Simulation summary

* second transition state in the aqueous cleavage of the Si-O bond of Si(OH)3-OSiH3 (a cluster model of SiO2) by HF with H3PO4, 3 further explicit waters, etchant at 1 mol/L, its parts already together, associative path; at this point: H transfer: B3LYP-D4/C-PCM Si–O(leaving group) distance 1.830 Å, imaginary frequency magnitude 594 cm^-1
* transition state of the first step in aqueous-phase Si-O cleavage of the SiO2 model compound Si(OH)3-OSi(OH)F2 by HF plus H3O⁺, 3 further explicit waters, etchant at 1 mol/L, its parts already together, associative path; at this point: Si-F forms and 2 H transfers: B3LYP-D4/C-PCM Si–O(leaving group) distance 1.631 Å, imaginary frequency magnitude 223 cm^-1, Si-F distance (forming bond) 2.204 Å, bond angle between the attacking and departing groups 82 °
* TS3 for Si–O bond cleavage in Si(OH)3-OSi(OH)3 (SiO2 cluster model) by aqueous HF2⁻, 3 further explicit waters, etchant at 1 mol/L, associative path; at this point: Si-O breaks: B3LYP-D4/C-PCM Si–O(leaving group) distance 2.283 Å, imaginary frequency magnitude 117 cm^-1
* first transition state in the aqueous cleavage of the Si-O bond of Si(OSiH3)2(SiH3)-OSiH3 (a cluster model of silicon's native oxide) by F⁻, 3 further explicit waters, etchant at 1 mol/L, associative path; at this point: Si-F forms: B3LYP-D4/C-PCM Si–O(leaving group) distance 1.652 Å, imaginary frequency magnitude 76 cm^-1, Si-F distance (forming bond) 2.226 Å, bond angle between the attacking and departing groups 82 °
* the second intermediate in the aqueous cleavage of the Si-O bond of Si(OSiH3)3-OSiH3 (a cluster model of SiO2) by HF, 3 further explicit waters, etchant at 1 mol/L, associative path; at this point: adduct: B3LYP-D4/C-PCM Si–O(leaving group) distance 1.954 Å, d(Si–F) of the new bond 1.690 Å, angle between the newly formed bond and the leaving-group bond 178 °
* the transition state of the gas-phase reaction CH3C(O)OH + Si(CH3)(OSiH3)3 → CH4 + Si(OSiH3)3(OC(O)(CH3)), singlet path; second reactant: a molecular model of a methyl; surface modeled: a low-k organosilicate: ωB97X-D3(BJ) Si-O distance (forming bond) 1.88 Å, forming-bond Si-O Mayer BO 0.72
* second intermediate in the aqueous cleavage of the Si-O bond of Si(OH)2-O in the ring Si(OH)2O(Si(OH)2O) (a cluster model of strained SiO2) by water, 3 further explicit waters, in pure water, associative path; at this point: adduct: B3LYP-D4/C-PCM Si–O(leaving group) distance 1.945 Å
* the second transition state in the aqueous cleavage of the Si-O bond of Si(OH)2-O in the ring Si(OH)2O(SiH2O)4 (a cluster model of SiO2) by F⁻, 3 further explicit waters, etchant at 1 mol/L, associative path; at this point: Si-O breaks: B3LYP-D4/C-PCM Si–O(leaving group) distance 2.352 Å, imaginary frequency magnitude 180 cm^-1
* first intermediate in the aqueous cleavage of the Si-O bond of Si(OH)3-OHf(OH)3 (a cluster model of a silicate of Hf) by HF, 3 further explicit waters, etchant at 1 mol/L, associative path; at this point: adduct: B3LYP-D4/C-PCM Si–O(leaving group) distance 1.642 Å, d(Si–F) of the new bond 1.811 Å, angle between the newly formed bond and the leaving-group bond 91 °
* third transition state in the aqueous cleavage of the Si-O bond of Si(OSiH3)2F-OSiH3 (a cluster model of SiO2) by water, 3 further explicit waters, in pure water, associative path; at this point: H transfer: B3LYP-D4/C-PCM Si–O(leaving group) distance 1.814 Å, imaginary frequency magnitude 454 cm^-1
* the second transition state in the aqueous cleavage of the Si-O bond of Si(OH)3-OGa(OH)2(H2O) (a cluster model of a silicate of Ga) by OH⁻, 3 further explicit waters, etchant at 1 mol/L, associative path; at this point: Si-O breaks: B3LYP-D4/C-PCM Si–O(leaving group) distance 2.251 Å, imaginary frequency magnitude 149 cm^-1
* post-reaction complex in the gas-phase reaction of Si(OCH3)3(CH2CH2CH3) with HOSiH2OSiH2OH to give Si(OCH3)2(CH2CH2CH3)(OSiH2OSiH2OH) and CH3OH, singlet; path: proton relay through the neighboring OH; second reactant: a molecular model of a pair of neighbouring silanols; surface modeled: silica: ωB97X-D3(BJ) silicon–oxygen distance for the bond that the reaction cleaves 3.84 Å, Mayer bond order of the reaction's scissile Si–O bond 0.00, H-O distance (shorter bond that the reaction breaks) 3.17 Å, H-O Mayer bond order (shorter bond that the reaction breaks) 0.00, H-O distance (longer bond that the reaction breaks) 3.80 Å, H-O Mayer bond order (longer bond that the reaction breaks) 0.00
* third intermediate in the aqueous cleavage of the Si-O bond of SiF3-OSi(OH)F2 (a cluster model of SiO2) by HF with H3O⁺, 3 further explicit waters, etchant at 1 mol/L, its parts already together, associative path; at this point: adduct: B3LYP-D4/C-PCM Si–O(leaving group) distance 2.020 Å
* the second intermediate in the aqueous cleavage of the Si-O bond of SiF3-OSi(OH)3 (a cluster model of SiO2) by water (helped by H2SO4), 3 further explicit waters, etchant at 1 mol/L, its parts already together, associative path; at this point: adduct: B3LYP-D4/C-PCM Si–O(leaving group) distance 1.650 Å
* first intermediate in the aqueous cleavage of the Si-O bond of Si(OSiH3)2F-OSiH3 (a cluster model of SiO2) by H3PO4 with H3O⁺, 3 further explicit waters, etchant at 1 mol/L, its parts already together, associative path; at this point: adduct: B3LYP-D4/C-PCM Si–O(leaving group) distance 1.642 Å
* third intermediate in the aqueous cleavage of the Si-O bond of Si(OH)F2-OSiH3 (a cluster model of SiO2) by H2F3⁻, 3 further explicit waters, etchant at 1 mol/L, associative path; at this point: adduct: B3LYP-D4/C-PCM Si–O(leaving group) distance 1.821 Å
* first intermediate in the aqueous cleavage of the Si-O bond of Si(NH2)(OH)2-OSiH3 (a cluster model of silicon oxynitride) by H3PO4, 3 further explicit waters, etchant at 1 mol/L, associative path; at this point: adduct: B3LYP-D4/C-PCM Si–O(leaving group) distance 1.662 Å
* third intermediate in the aqueous cleavage of the Si-O bond of Si-OH at a corner of the cage Si4O6, whose other corners bear H (a cluster model of SiO2) by HF, 3 further explicit waters, etchant at 1 mol/L, associative path; at this point: adduct: B3LYP-D4/C-PCM Si–O(leaving group) distance 1.905 Å, d(Si–F) of the new bond 1.678 Å, angle between the newly formed bond and the leaving-group bond 85 °
* second intermediate in the aqueous cleavage of the Si-O bond of Si(OH)3-OAl(OH)3⁻ (a cluster model of a silicate of Al) by HF with H3O⁺, 3 further explicit waters, etchant at 1 mol/L, its parts already together, associative path; at this point: adduct: B3LYP-D4/C-PCM Si–O(leaving group) distance 1.608 Å, d(Si–F) of the new bond 1.720 Å, angle between the newly formed bond and the leaving-group bond 97 °
* first intermediate in the aqueous cleavage of the Si-O bond of Si(CH2SiH3)(OH)2-OSiH3 (a cluster model of a low-k film or a silane's monolayer) by HF with H3O⁺, 3 further explicit waters, etchant at 1 mol/L, its parts already together, associative path; at this point: adduct: B3LYP-D4/C-PCM Si–O(leaving group) distance 1.650 Å, d(Si–F) of the new bond 1.693 Å, angle between the newly formed bond and the leaving-group bond 94 °
* first intermediate in the aqueous cleavage of the Si-O bond of Si(OH)3-OSiH3 (a cluster model of SiO2) by water (helped by NH4⁺), 3 further explicit waters, etchant at 1 mol/L, associative path; at this point: adduct: B3LYP-D4/C-PCM Si–O(leaving group) distance 1.741 Å
* first activated complex in the rupture of the Si–O linkage of Si(OH)2F-OSi(OH)3 (cluster representing SiO2) by H2O with the participation of H2SO4 in the aqueous phase, 3 further explicit waters, etchant at 1 mol/L, its parts already together, associative path; at this point: Si-O forms: B3LYP-D4/C-PCM Si–O(leaving group) distance 1.621 Å, imaginary frequency magnitude 168 cm^-1, Si-O distance (forming bond) 2.320 Å, bond angle between the attacking and departing groups 82 °
* second transition state in the aqueous cleavage of the Si-O bond of Si(OH)3-OGa(OH)2(H2O) (a cluster model of a silicate of Ga) by acid hydrolysis with H3O⁺, 3 further explicit waters, etchant at 1 mol/L, associative path; at this point: H transfer: B3LYP-D4/C-PCM Si–O(leaving group) distance 1.734 Å, imaginary frequency magnitude 508 cm^-1
* third transition state in the aqueous cleavage of the Si-O bond of Si(OH)2-O in the ring Si(OH)2O(SiH2O)3 (a cluster model of SiO2) by water (helped by H3PO4), 3 further explicit waters, etchant at 1 mol/L, associative path; at this point: Si-O breaks: B3LYP-D4/C-PCM Si–O(leaving group) distance 2.166 Å, imaginary frequency magnitude 101 cm^-1
* third intermediate in the aqueous cleavage of the Si-O bond of Si(OH)F2-OSiH3 (a cluster model of SiO2) by HF2⁻, 6 further explicit waters, etchant at 1 mol/L, associative path; at this point: adduct: B3LYP-D4/C-PCM Si–O(leaving group) distance 1.916 Å
* the transition state in the aqueous cleavage of the Si-O bond of Si(CH3)(OH)2-OSi(OH)3 (a cluster model of a low-k organosilicate) by water (helped by H3PO4), 3 further explicit waters, etchant at 1 mol/L, direct path with no adduct; at this point: Si-O forms, Si-O breaks and 2 H transfers: B3LYP-D4/C-PCM Si–O(leaving group) distance 1.898 Å, imaginary frequency magnitude 558 cm^-1, Si-O distance (forming bond) 1.949 Å, bond angle between the attacking and departing groups 179 °
* the transition state of the gas-phase reaction H2O + SiH(OSiH3)3 → H2 + Si(OH)(OSiH3)3, singlet path; second reactant: a molecular model of a hydride; surface modeled: silica: ωB97X-D3(BJ) Si-O distance (forming bond) 1.83 Å, forming-bond Si-O Mayer BO 0.76
* third intermediate in the aqueous cleavage of the Si-O bond of Si(NH2)2(OH)-OSiH3 (a cluster model of silicon oxynitride) by HF with H3O⁺, 3 further explicit waters, etchant at 1 mol/L, its parts already together, associative path; at this point: adduct: B3LYP-D4/C-PCM Si–O(leaving group) distance 1.714 Å, d(Si–F) of the new bond 1.701 Å, angle between the newly formed bond and the leaving-group bond 93 °
* second transition state in the aqueous cleavage of the Si-O bond of Si(CH3)(OH)2-OSi(OH)3 (a cluster model of a low-k organosilicate) by H3PO4, 3 further explicit waters, etchant at 1 mol/L, associative path; at this point: Si-O breaks and H transfer: B3LYP-D4/C-PCM Si–O(leaving group) distance 1.874 Å, imaginary frequency magnitude 382 cm^-1
* third intermediate in the aqueous cleavage of the Si-O bond of SiF2-O in the ring SiF2O(SiH2O)3 (a cluster model of SiO2) by acid hydrolysis with H3O⁺, 3 further explicit waters, etchant at 1 mol/L, associative path; at this point: adduct: B3LYP-D4/C-PCM Si–O(leaving group) distance 1.921 Å
* second transition state in the aqueous cleavage of the Si-O bond of Si(OH)2F-OSiH3 (a cluster model of SiO2) by HF with acetic acid, 3 further explicit waters, etchant at 1 mol/L, its parts already together, associative path; at this point: H transfer: B3LYP-D4/C-PCM Si–O(leaving group) distance 1.838 Å, imaginary frequency magnitude 544 cm^-1
* third transition state in the aqueous cleavage of the Si-O bond of SiF3-OSi(NH2)3 (a cluster model of silicon oxynitride) by acid hydrolysis with H3O⁺, 3 further explicit waters, etchant at 1 mol/L, associative path; at this point: H transfer: B3LYP-D4/C-PCM Si–O(leaving group) distance 1.896 Å, imaginary frequency magnitude 332 cm^-1